{"formula": "LaNbO₄", "sg": "P4̄m2, No. 115", "xc": "r²SCAN", "remark": "doubtful", "electron effective mass [electron masses]": 0.72}
{"formula": "GeSi₉", "sg": "I4̄, No. 82", "xc": "GGA-PBEsol", "remark": "doubtful", "electron effective mass [electron masses]": 0.26}
{"formula": "BiSbSeTe₂", "case": "2D sheet, +3.2% in-plane uniaxial strain perpendicular to the shortest lattice vector", "xc": "GGA-PBE", "electron effective mass [electron masses]": 0.09}
{"formula": "Sn₃S₄Se₂", "sg": "Cm, No. 8", "case": "biaxial ε_∥ = -1.5%, (001) plane", "xc": "r²SCAN+D3(BJ)", "remark": "doubtful", "electron effective mass [electron masses]": 0.39}